Simulation summary

We ran DFT (r2SCAN) on CuCr2S4 [Fd-3m] and found that its lowest plasmon is 20.86 eV.

We ran r2SCAN+rVV10 on Fm-3m NiSi2 (111) grown on Fd-3m LaNi2 (111) and found that its contact potential is 1.62 eV.

We ran r2SCAN + spin-orbit coupling on TaSe3 [P21/m] (remark: The undoped crystal's own electrons and holes change the coefficient by 10 μV/K or more up to 10²⁰ per cm³ at 300 K, up to 10²¹ at 600 K and up to 10²¹ at 900 K, and the second set's often at heavier doping and lower temperature too. Those values hang on the overlap, and on giving electrons and holes the same relaxation time. r2SCAN can close a real gap. HSE06 gives these bands no gap) and found that its undoped Seebeck coefficient (best conducting, 600 K) is 11 μV/K, its undoped Seebeck coefficient (best conducting, 900 K) is -1 μV/K and its undoped Seebeck coefficient (second, 300 K) is 33 μV/K.

We ran DFT (r2SCAN) on Na3CrNp2N6 [C2/m] and found that its energy above hull is 40 meV/atom.

When CNiRu2Sc [P4/mmm, tetragonal] is calculated with r2SCAN + spin-orbit coupling, the orbital moments (spins along c, Ni) is 0.012 μB, the orbital moments (spins along c, Ru) is 0.010 μB, the orbital moments (spins along c, C) is 0.002 μB and the orbital moments (spins along a, Ni) is 0.003 μB.

When an O vacancy defect in scheelite-type lutetium vanadate is calculated with r2SCAN with HSE06 band edges, the unpaired electrons (charge 0) is 2.

When AgGaSeTe [I2_12_12_1, orthorhombic] is calculated with GW (G0W0 from r2SCAN), the theoretical band gap is 1.52 eV.

When GaMoO6V [P4_2nm, tetragonal] is calculated with r2SCAN+U, the energy above hull is 18 meV/atom.

We ran r2SCAN+U on F2MoO [I4/m, tetragonal] and found that its electrons per atom (filled shells, Mo 4d) is 3.6, its band centre from the valence band top (filled shells, Mo 4d) is -4.07 eV, its electrons per atom (filled shells, O 2p) is 4.8, its band centre from the valence band top (filled shells, O 2p) is -3.79 eV, its electrons per atom (filled shells, F 2p) is 5.6 and its band centre from the valence band top (filled shells, F 2p) is -5.72 eV.

We ran r2SCAN+rVV10 on CsAuI4 [C2/c] and found that its field gradient Vzz (Au) is 11.0 ×10²¹ V/m² and its field gradient's asymmetry (Au) is 0.33.

When the 197Au Mössbauer resonance in AuSc2Zn3 [Fmmm, orthorhombic] is calculated with DFT (r2SCAN), the quadrupole splitting (Au) is 3.96 mm/s, the field gradient Vzz (Au) is 37.3 ×10²¹ V/m² and the field gradient's asymmetry (Au) is 0.03.

When Cmcm BaZnOS (010) grown on P-4m2 Si3Ge (110) [diamond structure (100)] is calculated with r2SCAN+rVV10, the shortest distance across is 3.02 Å and the interface dipole is 0.07 eV.